low-density a-InGaZnO4 model with ρ = 4.75 g·cm⁻³, In atom (neighbours O at 2.05, 2.09, 2.13 and 2.14 Å; nearest metal Ga at 3.24 Å; 2.21 Å from the defect) at an O vacancy (charge +1; the missing O was bonded to 1 In and 2 Ga; nearest metals Ga at 1.9 Å, In at 2.2 Å, Ga at 2.6 Å, Zn at 3.2 Å and Zn at 3.3 Å)
functional: HSE06 on r2SCAN geometries
remark: a learned potential made the glass; this form is never the stable one in HSE06
integrated s spin density within the atom's PAW sphere: 0.037 electrons
p-orbital spin population in the atom's PAW sphere: 0.027 electrons
d spin density integrated over the atom's PAW sphere: 0.009 electrons